- CeSi(010) slab in Pnma, 5.8 Å thick film: DFT (PBEsol) specific surface energy 1.22 J m-2
- Hf4FePt(101) slab in P4/mcc, 8.3 Å thick film: vdW-DF3-opt2 (remark: doubtful: it includes the strain energy of another functional's geometry) specific surface energy 2.11 J m-2